compound, space group, functional, remark, result
BaSrMnTe3, No. 63, r2SCAN + SOC, -, magnetocrystalline anisotropy constant 0.10 MJ/m³; magnetocrystalline anisotropy energy 0.14 meV per magnetic atom
TiNiAl2, No. 123, r²SCAN, -, principal EFG component Vzz at the Ti site 0.62 ×10²¹ V/m²; asymmetry parameter of the electric field gradient at Ti 0.00; magnitude of the Ti quadrupole coupling constant 3.68 MHz; Ti NQR frequency ν_NQR (highest line) 0.788 MHz; principal EFG component Vzz at the Ni site 0.32 ×10²¹ V/m²; asymmetry parameter of the electric field gradient at Ni 0.00
Ba6PSe2Cl3, No. 12, r2SCAN+rVV10, -, ρλ along the worst axis 32.2 ×10⁻¹⁶ Ω m²
DyFeSi, No. 129, r²SCAN, -, average Dy Bader charge 1.41 e; average Fe Bader charge -0.18 e; average Si Bader charge -1.23 e
ZrAg3In, No. 63, r²SCAN, -, L* value 77; colour parameter a* -1; CIELAB b* 5; C*ab 5
BaMn4Se8, No. 166, r2SCAN+rVV10, "metallic, and in good metals electrons carry most of the heat", bulk modulus divided by modulus of rigidity 3.07; longitudinal speed of sound 2.97 km/s; shear sound velocity 1.42 km/s; average sound speed v_avg 1.59 km/s; Debye characteristic temperature 158 K; minimal lattice thermal conductivity (k_min) 0.36 W/mK
CrMn3Rh12, No. 123, r²SCAN, -, Cr–Rh nearest-neighbor distance 2.65 Å; Rh–Rh nearest-neighbor distance 2.65 Å; Mn–Rh nearest-neighbor distance 2.68 Å
Cr3NiRh6, No. 11, r²SCAN, -, mean Bader basin volume V_Bader of Cr 9.9 Å^3; mean Bader basin volume V_Bader of Ni 10.8 Å^3; mean Bader basin volume V_Bader of Rh 15.3 Å^3
Zr2NiIr2CuAl2, P-4m2, r²SCAN, -, elastic tensor component C11 264 GPa; elastic tensor component C12 129 GPa; elastic tensor component C13 163 GPa; elastic tensor component C33 229 GPa; elastic tensor component C44 72.3 GPa; elastic tensor component C66 35.7 GPa
ordered YTe0.25Se0.75, No. 194, r2SCAN+rVV10, -, DOS(EF) 0.37 per eV per atom
NdCu4Ag, No. 216, r²SCAN, -, ωp 3.22 eV; √⟨v_F²⟩ 3.97 ×10⁵ m/s; resistivity–mean free path product (ρλ) 21.4 ×10⁻¹⁶ Ω m²
K2CeYSe4, No. 10, r2SCAN+rVV10, -, bulk modulus 39 GPa
Ca3Hf2ZrAs6, No. 12, r²SCAN, -, DOS(EF) 0.11 per eV per atom
Sc2Zn2In, No. 127, r²SCAN, -, DOS(EF) 0.55 per eV per atom
Zr4RhPd3, No. 6, r²SCAN, -, optical absorption per unit volume of a small spherical particle in water between 400 and 700 nm 15 μm²/μm³; optical absorption per unit volume of a small spherical particle in water between 700 and 1350 nm 5.1 μm²/μm³
W7Cr6, No. 166, r²SCAN, -, elastic tensor component C11 416 GPa; elastic tensor component C12 291 GPa; elastic tensor component C13 205 GPa; elastic tensor component C33 480 GPa; elastic tensor component C44 102 GPa; elastic tensor component C14 9.4 GPa
Na10O3Br4, No. 139, r2SCAN shifted to the HSE06 gap, -, refractive index n (λ → ∞) 1.67; high-frequency dielectric constant 2.80; index of refraction at 589 nm 1.71; long-wavelength Δn 0.000; optical birefringence at 589 nm 0.000; constringence 22
BaSr3Ge2, Pmc21, r²SCAN, -, mean Bader basin volume V_Bader of Ba 32.7 Å^3; mean Bader basin volume V_Bader of Sr 23.6 Å^3; mean Bader basin volume V_Bader of Ge 53.7 Å^3
C5H4O2N2, No. 4, r2SCAN+rVV10, -, rigidity modulus 8.8 GPa; modulus of elasticity 22.4 GPa; transverse contraction ratio 0.28; calculated density 1.70 g cm⁻³; bulk modulus of elasticity 15.0 GPa; universal anisotropy index A^U 9.6
LaSnSb2, P4/mmm, r2SCAN+rVV10, -, 5d-projected electron count per La site in the occupied bands 2.2; 4f-projected electron count per La site in the occupied bands 0.3; La 4f-band center vs. EF (occupied states) -1.17 eV; 5s-projected electron count per Sn site in the occupied bands 1.6; Sn 5s-band center vs. EF (occupied states) -6.75 eV; 5p-projected electron count per Sn site in the occupied bands 2.3
Hf2ZrAuN, No. 123, r²SCAN, -, unscreened Drude ħω_p 3.96 eV; smallest principal value of unscreened ħω_p 3.83 eV; lowest plasmon energy 3.88 eV; width of the transparency window above the plasmon 0.00 eV; solar absorptance αs (opaque) 49 %; visible light transmittance of a 10 nm film 19 %
Sr3Ca4Au4, No. 71, r²SCAN, -, optical absorption per unit volume of a small spherical particle in water between 400 and 700 nm 55 μm²/μm³; optical absorption per unit volume of a small spherical particle in water between 700 and 1350 nm 6.0 μm²/μm³
Y2MgPt4Ge3, P-4m2, r²SCAN, -, absorptive part ε2 of the interband dielectric function averaged from 800 to 2500 nm 30
SrLu2O4, Pnma, r2SCAN shifted to the HSE06 gap, -, "refractive index at 589 nm for light polarized along a 1.94; RI at 589 nm (along b) 1.98; n (E ∥ c, λ = 589 nm) 1.96"
Fr5IrO6, C2/m, r²SCAN, -, average iridium spin moment with its induced spin polarisation included 1.98 Bohr magnetons
TlSr2NdCu2O7, No. 25, r²SCAN, -, effective mass of electrons 1.00 m_0
VP3, No. 44, r²SCAN, -, "ε″ (interband, 0.5 eV) 26; ε″ (interband, 0.75 eV) 14; ε″ (interband, 1 eV) 13; ε″ (interband, 1.25 eV) 14; ε″ (interband, 1.5 eV) 16; ε″ (interband, 2 eV) 16"
Na2LiSrBr5, No. 36, r2SCAN+rVV10 shifted to the HSE06 gap, -, threshold energy for direct absorption of 1 per micrometer 5.18 eV; calculated absorption onset relative to the band gap 0.11 eV; threshold energy for direct absorption of 10 per micrometer 6.23 eV; direct contribution to the absorption coefficient at 589 nm 0.00 per μm; ideal PCE at 0.5 μm absorber thickness (direct transitions only) 0.0 %
Y3Rh2Ag, P4/mmm, r²SCAN, -, heat of formation -0.70 eV atom⁻¹
C14H14IN3O3S, No. 2, r2SCAN+rVV10, -, hull distance 273 meV atom⁻¹; cohesive energy per atom 4.82 eV atom⁻¹; calculated density 1.93 g cm⁻³; formation energy per atom including spin-orbit coupling -0.149 eV atom⁻¹
ordered K0.25Na0.75Br, No. 65, r2SCAN+rVV10, -, "m*_DOS (electrons) 0.35 m_0; Nc at 300 K 5.1e+18 cm⁻³; ΔE to next CB 1.78 eV; mh* 2.9 m_0; m*_DOS,h 4.7 m_0; 300 K effective density of valence-band states NV 2.6e+20 cm⁻³"
YHfZr2N4, No. 160, r²SCAN, -, ρλ along the worst axis 13.7 ×10⁻¹⁶ Ω m²